{"formula": "boron nitride", "sg": "#216", "case": "B primary knock-on atom (PKA), bonded to 4 N, 184-atom cell at 0 K, kicked along [-1 1 0.2], 43° from pointing at a bonded neighbour, on a line that passes 0.3 Å from the B atom 2.5 Å ahead", "xc": "r2SCAN molecular dynamics", "peak displacement of the struck atom (11.9 eV recoil) [angstrom]": 1.24, "peak displacement of the struck atom (14.3 eV recoil) [angstrom]": 1.43, "peak displacement of the struck atom (17.2 eV recoil) [angstrom]": 1.65, "peak displacement of the struck atom (20.6 eV recoil) [angstrom]": 1.98, "peak displacement of the struck atom (24.8 eV recoil) [angstrom]": 2.67, "peak displacement of the struck atom (27.1 eV recoil) [angstrom]": 3.15}